| Compound | Symmetry | System | Method | Lowest optical-branch frequency at the BZ center (negative for an imaginary mode) [cm^-1] |
|---|---|---|---|---|
| ErHf$_{2}$Zr | Pmm2, no. 25 | - | PET-OMat-S (machine-learned potential) | 76.45 |
| hexagonal-diamond germanium | - | (10$\bar{1}$0) in-plane biaxial strain of -0.8% | Tersoff (force field) | 109.9 |
| α-tungstic oxide | P4/nmm, no. 129 | - | PET-MAD-S 1.6 (machine-learned potential) | -120.6 |
| rock-salt lithium chloride | - | (110) in-plane biaxial strain of +1% | DFT (LDA) | 205.1 |
| MgTlH$_{3}$ | Pm$\bar{3}$m, no. 221 | - | PET-OMAD-S (machine-learned potential) | 87.22 |
| CdHgSeTe | R3m, no. 160 | - | DFT-PBE | 25.65 |
| BiSbSe$_{3}$ | - | freestanding sheet | DFT (LDA) | 50.12 |
| HAlO$_{2}$ | Pmn2$_{1}$, no. 31 | - | MACE-MPA-0 (machine-learned potential) | 275.3 |
| alpha-Zr$_{2}$N$_{2}$S | - | - | PET-OMat-S+D3(BJ) (machine-learned potential) | 157.8 |
| WMoCo$_{5}$Ir | Amm2, no. 38 | - | PET-OMat-S (machine-learned potential) | 112.1 |
| CrFeB$_{8}$ | C2/m, no. 12 | - | PET-OMat-S (machine-learned potential) | 233.3 |
| NbSSe | - | sheet, +3% biaxial strain in its plane | DFT-PBE | 137.1 |
| B2 cobalt aluminide | - | uniaxial strain ∥ [111]: +2%, transverse dimensions constant | EAM (force field) | 332.4 |
| wurtzite indium(III) nitride | P6$_{3}$mc, no. 186 | - | TPSS | 80.27 |
| Pb₃SSeTe | P3m1, No. 156 | - | PET-OMat-S (machine-learned potential) | 16.42 |
| RuAl$_{2}$ | I4/mmm, no. 139 | under an applied pressure of 10 GPa | DFT (LDA) | 284.3 |
| Pd2InGe | Pmn21 | - | PET-OMAD-S (machine-learned potential) | 68.63 |
| Ga$_{3}$As$_{2}$Bi | I$\bar{4}$m2, no. 119 | - | DFT (LDA) | 40.50 |
| ZnSiN2 | P3m1 | +1% biaxial strain in the (11-20) plane | PET-MAD-S 1.6 (machine-learned potential) | 179.4 |
| LiCaGa | P$\bar{6}$m2, no. 187 | in the unit cell of LiCaSn | PET-OMat-S (machine-learned potential) | 52.75 |
| Nb2VRu3Si3 | Amm2 | - | SevenNet-0 (machine-learned potential) | 83.32 |
| wurtzite AlN | P63mc | +2% uniaxial strain along [0001], other dimensions held | DFT-PBEsol | 232.0 |
| Zr4Nb2C3N3 | P-3m1 | - | PET-OMat-S (machine-learned potential) | 87.42 |
| Ba$_{2}$Ca$_{3}$As$_{2}$O$_{2}$ | I4/mmm, no. 139 | - | DFT-PBEsol | 48.45 |